DFT results

HSE06 predicts that BaRhIrSi2 [I-4m2] (remark: doubtful: it includes the strain energy of another functional's geometry) has an enthalpy of formation of -0.98 eV per atom.
r2SCAN gives Fr2AsOCl5 [I4mm] a mean atomic volume of 31.0 Å^3/atom.
LAK predicts that monoclinic Ga2Au2Se3Te [C2] (remark: doubtful: it includes the strain energy of another functional's geometry) has an enthalpy of formation of -0.39 eV per atom.
SevenNet-0 (machine-learned potential) predicts that tetragonal Nb2Hf2CN3 [P4/mmm] has an enthalpy of formation of -1.29 eV per atom.
PBEsol predicts that tetragonal InAuAg2 [P4/mmm] has an electronic density of states near the Fermi level (within about 0.2 eV) of 0.287 states/eV per atom, a Fermi velocity averaged over the Fermi surface of 12.04 10⁵ m/s, a shear modulus (VRH average) of 24.92 GPa, an E_VRH of 69.70 GPa, an elastic stiffness coefficient c11 of 136.8 GPa and an elastic stiffness coefficient c12 of 122.4 GPa.
PET-MAD-S 1.6 (machine-learned potential) gives hexagonal Zn2CaO3 [P6_3mc] a shear modulus (VRH average) of 18.63 GPa, an E_VRH of 52.99 GPa, an elastic stiffness coefficient c11 of 156.6 GPa, an elastic stiffness coefficient c12 of 95.23 GPa, an elastic stiffness coefficient c13 of 90.10 GPa and an elastic stiffness coefficient c33 of 154.3 GPa.
r2SCAN+D3(BJ) predicts that trigonal NiSe2 [P-3m1] ((0001) biaxial strain, ε = +1.2%) has a lowest zone-centre optic mode frequency (negative when imaginary) of 130.9 cm⁻¹.
WC predicts that MgCd2Te3 [Cmc21] (-2.25% uniaxial strain along [001]) has a computed direct band gap of 1.166 eV.